DFT results

We ran r2SCAN+rVV10, with faces that a learned potential relaxed and DFT didn't on BaW2O7 (P-3) and found that its formation energy of a 5 nm nanoparticle from MLIP-relaxed slabs (no DFT relaxation) is -2.538 eV per atom.